DFT results

compound, space group, system, method, remark, result
Al7BN8, Cm, "Bi on B's site, an ordered alloy", DD-RSH-CAM, this charge state isn't settled, "nearest-neighbour Bi–N distance, charge state -2 2.29 Å; Bi off-site displacement, q = -2 0.31 Å; nearest-neighbour Bi–N distance, charge state -4 2.25 Å; Bi off-site displacement, q = -4 0.07 Å"
ScAl7N8, Cm, "Bi on Al's site, an ordered alloy, on the 2a site with 4 N neighbours at a mean 1.91 Å", r²SCAN, -, "nearest-neighbour Bi–N distance, charge state -2 2.33 Å; Bi off-site displacement, q = -2 0.38 Å"